{"compound": "Cl/Au(100) with 8.9 Cl atoms nm⁻² adsorbed on the originally clean surface", "system": "reaction Cl(g) → Cl(surface), 1.34 nm² cell", "method": "rev-vdW-DF2//r2SCAN+rVV10", "remark": "r2SCAN+rVV10 missed its lab check; a rebuilt layer, which a real surface needn't reach", "mean energy change of the reaction on going from zero to this coverage [eV]": -2.38}
{"compound": "initially bare Si(111), with adatoms and rest atoms (2×2), after adsorbing 2.6 Br per nm²", "system": "reaction Br(g) → Br(surface), 1.53 nm² cell", "method": "RPBE//r2SCAN+rVV10", "remark": "r2SCAN+rVV10 missed its lab check on metals", "mean energy change of the reaction on going from zero to this coverage [eV]": -3.08}
{"compound": "initially unpassivated, dimerized germanium (100) in the buckled p(2×2) structure, after adsorbing 9.4 sulfur atoms per nm²", "system": "reaction H2S(g) → S(surface) + H2(g), 1.28 nm² cell", "method": "rev-vdW-DF2//r2SCAN+rVV10", "remark": "r2SCAN+rVV10 missed its lab check on metals; a rebuilt layer, which a real surface needn't reach", "mean energy change of the reaction on going from zero to this coverage [eV]": -0.79}
{"compound": "hydroxylated, reconstructed SrO-terminated (001) surface of tetragonal SrTiO3, with OH bridging two Sr and lattice OH, after replacing 0.8 OH per nm² by Cl", "system": "reaction OH(surface) + HCl(g) → Cl(surface) + H2O(g), 1.21 nm² cell", "method": "rev-vdW-DF2//r2SCAN+rVV10", "remark": "not checked against measurements", "mean energy change of the reaction on going from zero to this coverage [eV]": -1.02}
{"compound": "hydroxylated m-ZrO2(001) [7.5 bridging OH nm⁻², 0.9 OH nm⁻² → Cl]", "system": "reaction OH(surface) + 1/2 Cl2(g) → Cl(surface) + 1/2 O2(g) + 1/2 H2(g), 1.07 nm² cell", "method": "r2SCAN+rVV10", "remark": "not checked against measurements", "mean energy change of the reaction on going from zero to this coverage [eV]": 1.51}
{"compound": "bare InP(110) following bromine adsorption, 1.4 × 10¹⁴ cm⁻² Br added", "system": "reaction 1/2 Br2(g) → Br(surface), 1.47 nm² cell", "method": "r2SCAN+rVV10", "remark": "this method missed its lab check on metals", "mean energy change of the reaction on going from zero to this coverage [eV]": -1.47}